With r²SCAN+rVV10, we obtain for cubic PuLiFr₂Br₆ in Fm3̄m, No. 225 a sizes of spin moments (with spin-orbit coupling, Pu) of 4.61 μB and a net spin moment (with spin-orbit coupling) of 4.85 μB per formula unit.
Calculations on monoclinic PuPbRb₂S₄ in P2/m, No. 10 with r²SCAN+rVV10 yield a sizes of spin moments (with spin-orbit coupling, Pu) of 3.85 μB.
Calculations on tetragonal CuRa₂Si₂O₇ in P4̄2₁m, No. 113 with r²SCAN+U yield a sizes of spin moments (with spin-orbit coupling, Cu) of 0.72 μB.
Calculations on KPu2I6 in P-31m with r²SCAN+U yield a sizes of spin moments (with spin-orbit coupling, Pu) of 5.15 μB and a net spin moment (with spin-orbit coupling) of 10.72 μB per formula unit.